First-principles data

Crystal; System; Method; Lowest Wiberg bond order from Sr to the ligand's carboxyl O; Highest Wiberg bond order from Sr to the ligand's carboxyl O; Wiberg bond order from Sr to the ligand's alcohol OH; Lowest Wiberg bond order from Sr to water; Highest Wiberg bond order from Sr to water
aqueous [Sr(C6H5O7)(H2O)5]⁻; "dodecahedral, singlet, ligand bound by 1 alcohol OH and 2 carboxyl O, protonated at coordinated alcohol O; ligand, in any protonation state: citrate"; ωB97M-V/SMD//B3LYP-D4 with no outer waters; 0.06; 0.07; 0.05; 0.04; 0.05